PBEsol ΔSCF on r2SCAN+rVV10 geometries run on α-cristobalite SiO2(101) with 4.9 single silanols per nm², N atom (in C7H14HfN3; bonded to 2 C and Hf; accepting an H bond from O) of the adsorbed product of the step O-Hf(C5H5)(NMe2)2* + N2H4 → O-Hf(C5H5)(NMe2)(NHNH2)* + HNMe2 (earlier: HfCp(NMe2)3 binds at O-H and loses NMe2 as HNMe2), coverage 0.61 per nm² (remark: its lab check passed, but had no case like this; the product may have lower forms) finished: N 1s BE (vs. E_vac of the adsorbate-free surface, one-point calibration to experiment) = 403.74 eV
LAK + defect scattering theory run on ScSi (space group Cmcm), carbon–vacancy complex (C_i–V_Sc) (remark: not checked against measurements; only metastable, as the same atoms are lower as a pair; another form has nearly the same energy) finished: orientationally averaged specific residual resistivity (dilute limit) = 71.4 μΩ cm per at.%
HSE06 on r2SCAN geometries run on amorphous In-Ga oxide (In:Ga = 1:5), O atom (bonded to 1 In and 2 Ga; 2.77 Å from the defect) at an O vacancy (charge +2; the missing O was bonded to 3 Ga; nearest metals Ga at 1.6 Å, Ga at 2.0 Å, Ga at 2.1 Å, In at 2.9 Å and Ga at 3.6 Å) (remark: such values missed their lab check; a learned potential made the glass) finished: NQCC C_Q for ¹⁷O = 6.02 MHz
HSE06 on r2SCAN geometries run on rearranged form of fluorinated β-Ga2O3(010), with terminal F and bridging F, recoil ejection of O from the surface, velocity given to the O atom at 25° from the outward normal, random unshadowed azimuth, O-Ga bonds to the surface: 3, 1.75 Å beneath the highest atom, 1.37 nm² cell, T = 0 K (remark: not checked against measurements) finished: rigid dissociation energy for loss of neutral O (no atoms relaxed) = 7.76 eV
HSE06 on r2SCAN geometries run on In-Zn-O in the amorphous phase (In:Zn at. ratio 1:2), O atom (bonded to 2 In and 2 Zn; 3.28 Å from the defect) at an O vacancy (charge 0; the missing O was bonded to 2 In and 1 Zn; nearest metals In at 1.6 Å, Zn at 1.6 Å, In at 2.1 Å, Zn at 2.9 Å and Zn at 3.2 Å) (remark: such values missed their lab check; a learned potential made the glass) finished: NQCC C_Q for ¹⁷O = -3.47 MHz
r2SCAN+rVV10 run on amorphous SiOCN with 11% H (modelled as Si40O40N18C10H14), one He atom, at one cell's bottleneck, in a ring of 8 Si, 2 C, 1 N and 5 O atoms, centred 2.14 Å from the nearest atom of the undisturbed glass, closest contact He to H 2.19 Å, at the transition state (remark: the glass is a bond-switching model) finished: Bader effective charge of helium = -0.02 e, maximum displacement d_max of any glass atom = 0.54 Å, ΔE_strain of the amorphous host = 0.09 eV
optB88-vdW//rev-vdW-DF2 run on SiH2I2* → SiH2I* + I* on Si-terminated NbSi2(10-12) with 5.2 I nm⁻² preadsorbed, slab area 1.53 × 10⁻¹⁴ cm² per cell (remark: the same calculation in rev-vdW-DF2 missed its lab check on clean surfaces' barriers; a lower path, on which other bonds change too, may exist; it binds differently on the clean surface) finished: TS energy shift, covered minus clean surface, gas-referenced = 1.84 eV
DFT (r2SCAN) run on InGaZnO4 (space group P2/m), tungsten–vacancy complex (W_In–V_Zn), ordered cation arrangement, at the In site with 6 O nearest neighbours, mean distance 2.19 Å, net magnetization 1 μB in charge state +2 and 0 μB in charge state +1 (remark: one charge would lose its carrier to a band; from an extrapolated curve; such barriers missed their lab check, and real ones can be far lower) finished: Marcus activation energy for electron capture by the defect in charge state +2 = 1.67 eV, Eb (Marcus), hole capture, q = +1 = 0.27 eV